Q: What does r2SCAN+rVV10 give for an I atom (bonded to Si, and to Ni of the surface) of intact adsorbed SiI4 on pristine (010) facet of Pnma NiSi (smallest lattice constant b) (coverage 0.89 per nm²) (remark: the thin slab distorts; the surface is metastable, as it has a lower form; partly dissociated, with a bond stretched by over 18%; at best metastable, as a reacted form is lower)?
A: The I–Si bond length is 2.72 Å, the d(I–Ni_surf) is 2.58 Å and the vertical offset Δz from the highest non-H atom of the pre-adsorption surface is 2.4 Å.